First-principles data

Crystal	Method	Remark	Result
Cr adatom on freestanding monolayer 1T-SnS2	rev-vdW-DF2	the adatom has sunk in, nearly as a split interstitial; not checked against measurements	formation energy when neutral (from bcc Cr) 0.64 eV
paired Nb_Mo and P_S substitutionals at adjacent sites in free-standing monolayer 2H-MoS2	rev-vdW-DF2	not checked against measurements	formation energy when neutral (from bcc Nb, black P, bcc Mo and α-S) 1.77 eV
Mo adatom on a freestanding MoSi2N4 monolayer	r2SCAN+rVV10	not checked against measurements	formation energy when neutral (from bcc Mo) 5.72 eV
Mg on Se's site in free-standing monolayer 2H-WSe2	r2SCAN+rVV10	not checked against measurements	formation energy when neutral (from hcp Mg and solid Se) 3.22 eV
substitutional Pb on the Ga site in freestanding GaSe monolayer	HSE06	a lower bound, as the guest's own compounds aren't counted; not checked against measurements	formation energy when neutral (Ga-rich, with Pb from fcc Pb) 1.97 eV; formation energy when neutral (Se-rich, with Pb from fcc Pb) 0.55 eV
freestanding hexagonal BN monolayer with one B atom replaced by Ga and one H atom adsorbed next to it	HSE06	depends on the cell's size; not checked against measurements	formation energy when neutral (from solid Ga, H2 gas and α-B) 4.73 eV
substitutional Si on the S site in freestanding GaS monolayer	rev-vdW-DF2	a lower bound, as the guest's own compounds aren't counted; not checked against measurements	formation energy when neutral (Ga-rich, with Si from diamond-structure Si) 1.87 eV; formation energy when neutral (S-rich, with Si from diamond-structure Si) 3.15 eV
CH on S's site in free-standing monolayer 1T-ZrS2	rev-vdW-DF2	a carrier spreads over the cell; a lower bound, as the guest's own compounds aren't counted; not checked against measurements	formation energy when neutral (Zr-rich, with C from graphite and H from H2 gas) 1.38 eV; formation energy when neutral (S-rich, with C from graphite and H from H2 gas) 3.73 eV
Ta on Hf's site beside a vacancy of S in free-standing monolayer 1T-HfS2	r2SCAN+rVV10	depends on the cell's size; not checked against measurements	formation energy when neutral (from bcc Ta, hcp Hf and α-S) 6.04 eV
substitutional Si on the Sn site in freestanding SnO monolayer	r2SCAN+rVV10	the same atoms are lower as another defect; not checked against measurements	formation energy when neutral (from diamond-structure Si and α-Sn) -0.44 eV
Cl on an inner site of S in free-standing monolayer TiS3	rev-vdW-DF2	depends on the cell's size; a carrier spreads over the cell; a lower bound, as the guest's own compounds aren't counted; not checked against measurements	formation energy when neutral (Ti-rich, with Cl from Cl2 gas) -1.95 eV; formation energy when neutral (S-rich, with Cl from Cl2 gas) -0.56 eV
free-standing 1T-PtSe2 monolayer with Rh replacing Pt beside a V_Se	HSE06	depends on the cell's size; a hybrid suits the metal reservoir poorly; not checked against measurements	formation energy when neutral (from fcc Rh, fcc Pt and solid Se) 1.90 eV
S on Sb's site in free-standing monolayer antimonene (buckled honeycomb)	r2SCAN+rVV10	not checked against measurements	formation energy when neutral (from α-S and solid Sb) 0.35 eV; formation energy when neutral (with Sb from the monolayer itself and the rest from the elements) 0.54 eV
Se-for-S substitution in suspended single-layer SnS with puckered (phosphorene-like) structure	HSE06	a lower bound, as the guest's own compounds aren't counted; not checked against measurements	formation energy when neutral (Sn-rich, with Se from solid Se) -0.76 eV; formation energy when neutral (S-rich, with Se from solid Se) 0.06 eV
Ga on Mo's site in free-standing monolayer 2H-MoTe2	HSE06	a lower bound, as the guest's own compounds aren't counted; not checked against measurements	formation energy when neutral (Mo-rich, with Ga from solid Ga) 3.04 eV; formation energy when neutral (Te-rich, with Ga from solid Ga) 2.04 eV
CH_S in free-standing monolayer 1T-PtS2	r2SCAN+rVV10	not checked against measurements	formation energy when neutral (from graphite, H2 gas and α-S) 2.97 eV